Simulation summary

Compound & Space group & Functional & Absorptive part of the interband relative permittivity at 0.5 eV & Absorptive part of the interband relative permittivity at 0.75 eV & Absorptive part of the interband relative permittivity at 1 eV & Absorptive part of the interband relative permittivity at 1.25 eV & Absorptive part of the interband relative permittivity at 1.5 eV & Absorptive part of the interband relative permittivity at 2 eV \\
\hline
HfNi5Sb & No. 123 & r2SCAN & 40 & 64 & 42 & 34 & 40 & 37 \\